Computed values

Within PBEsol on rescaled r2SCAN geometries, an unsupported 1.83-nm-thick nanosheet with (100) faces, made of Nb (#229) (11 atomic layers) (remark: this method missed its lab check on elements' work functions) is found to have a workfunction ϕ of 3.64 eV.